Simulation summary

HfTe2 in P-3m1, neutral Hf vacancy, under -2.4% of biaxial strain in the (0001) plane, 27-atom cell by optB88-vdW (remark: doubtful) -> density of states within about 0.4 eV of the Fermi level 0.401 states/eV per atom